{"compound": "niobium dioxide", "space_group": "Fm-3m, #225", "experimental value": "NbO2 (I41/a): band gap = 0.88 eV", "method": "r2SCAN", "computed band gap [eV]": 0.00}
{"compound": "W2Se3Te", "space_group": "P-3m1", "system": "P-3m1 order with 5% unlike pairs", "method": "PBE+D3(BJ)", "volume [Å³/atom]": 20.9}
{"compound": "NbTaZr2S4Se4", "system": "nanosheet", "method": "rev-vdW-DF2", "remark": "doubtful", "density of states within about 0.2 eV of the Fermi level [states/eV per atom]": 0.486}
{"compound": "Hf2TiS6", "space_group": "C2/m", "method": "LAK", "hole mass (harmonic mean over directions) [m_e]": 0.715}
{"compound": "willemite-II silicon nitride", "experimental value": "Si3N4 (amorphous): band gap = 5.0 eV (298 K)", "method": "HSE06@PBE", "computed band gap [eV]": 5.53}
{"compound": "AlScN2", "space_group": "Pna21, #33", "method": "PET-OMat-S (machine-learned potential)", "energy relative to the P-3m1 structure [meV/atom]": -15.59}
{"compound": "SnZnO2", "space_group": "P21/m, #11", "method": "LDA", "lowest optical phonon at the zone centre (negative if imaginary) [cm⁻¹]": 67.53}
{"compound": "ReMo3S8", "space_group": "Imm2, #44", "system": "-1% equibiaxial strain in (010)", "method": "GFN1-xTB (tight binding)", "remark": "doubtful: it relaxed to a cell whose proportions differ from the given one's by over 8%", "density of states within about 0.4 eV of the Fermi level [states/eV per atom]": 0.228, "energy relative to the unstrained cell [meV/atom]": 2.082, "mean in-plane stress, positive in tension [GPa]": -1.836}